Computed values

DFT (r2SCAN) run on InGaZnO4 in the amorphous phase, O atom (bonded to 1 In, 1 Ga and 2 Zn; 3.16 Å from the defect) at an O vacancy holding one H (charge -1; as H on metal; the missing O was bonded to 1 In and 2 Zn; nearest metals Zn at 1.9 Å, In at 2.2 Å, Zn at 2.4 Å, Ga at 3.0 Å and Zn at 3.5 Å) (remark: not checked against measurements; a learned potential made the glass; metals trap two of the electrons, and in HSE06 such forms are almost never as stable as charge +1; without the cell's charged background, about 0.2 eV higher per unit of positive charge; with the core hole its sign may differ) finished: O 1s BE shift (initial state only) vs. mean O BE of the defect-free film = 0.66 eV, change in the atom's initial-state O 1s binding energy on introducing the defect = 0.12 eV
DFT (r2SCAN) run on non-crystalline In-Ga oxide of metal composition In:Ga = 3:1, O atom (bonded to 4 In; 3.48 Å from the defect) at interstitial H (charge +1; as a hydroxyl; nearest metals In at 2.7 Å, In at 2.8 Å, In at 2.8 Å, Ga at 3.0 Å and In at 3.2 Å) (remark: not checked against measurements; a learned potential made the glass; includes a lasting rearrangement of the glass; without the cell's charged background, about 0.2 eV higher per unit of positive charge; with the core hole its sign may differ) finished: O 1s BE shift (initial state only) vs. mean O BE of the defect-free film = -0.11 eV, change in the atom's initial-state O 1s binding energy on introducing the defect = -0.45 eV
DFT (r2SCAN) run on amorphous In-Ga-Zn oxide (In:Ga:Zn = 3:1:1), O atom (bonded to 2 In, 1 Ga and 1 Zn; 2.53 Å from the defect) at an O vacancy holding two H (charge +2; as one H on metal and a hydroxyl; the missing O was bonded to 1 In and 3 Zn; nearest metals In at 2.0 Å, Zn at 2.1 Å, Zn at 2.3 Å, Zn at 2.8 Å and Zn at 3.1 Å) (remark: not checked against measurements; a learned potential made the glass; without the cell's charged background, about 0.2 eV higher per unit of positive charge; with the core hole its sign may differ) finished: O 1s BE shift (initial state only) vs. mean O BE of the defect-free film = 0.34 eV, change in the atom's initial-state O 1s binding energy on introducing the defect = -0.06 eV
DFT (r2SCAN) run on non-crystalline In–Ga–Zn oxide with [In]:[Ga]:[Zn] = 3:1:2, O atom (bonded to 2 In and 1 Ga; 3.67 Å from the defect) at interstitial H (charge +1; as a hydroxyl; nearest metals Zn at 2.3 Å, Zn at 2.3 Å, Zn at 2.5 Å, In at 2.6 Å and In at 2.7 Å) (remark: not checked against measurements; a learned potential made the glass; without the cell's charged background, about 0.2 eV higher per unit of positive charge; with the core hole its sign may differ) finished: O 1s BE shift (initial state only) vs. mean O BE of the defect-free film = 0.17 eV, change in the atom's initial-state O 1s binding energy on introducing the defect = 0.12 eV